{"compound": "wurtzite GaN", "space_group": "P6₃mc", "system": "indium replacing gallium next to scandium replacing gallium, charge 0, atom: N with 2 Ga at 1.92 Å, 1 Sc at 2.05 Å and 1 In at 2.10 Å, 2.1 Å from the defect", "method": "r²SCAN", "net Bader charge on N in the ground state [e]": -1.64, "Bader charge difference Δq of N (defective minus pristine crystal) [e]": -0.03}